Bi2RbBr7 (P-1, triclinic) by r2SCAN+rVV10 -> F_vib including zero-point energy at 50 K 13 meV per atom, F_vib including zero-point energy at 100 K 2 meV per atom, F_vib including zero-point energy at 200 K -35 meV per atom, F_vib including zero-point energy at 298 K -84 meV per atom, F_vib including zero-point energy at 600 K -279 meV per atom, F_vib including zero-point energy at 1000 K -598 meV per atom
TiIn2MgO6 (R3, rhombohedral) by r²SCAN -> F_vib including zero-point energy at 50 K 66 meV per atom, F_vib including zero-point energy at 100 K 65 meV per atom, F_vib including zero-point energy at 200 K 57 meV per atom, F_vib including zero-point energy at 298 K 42 meV per atom, F_vib including zero-point energy at 600 K -40 meV per atom, F_vib including zero-point energy at 1000 K -205 meV per atom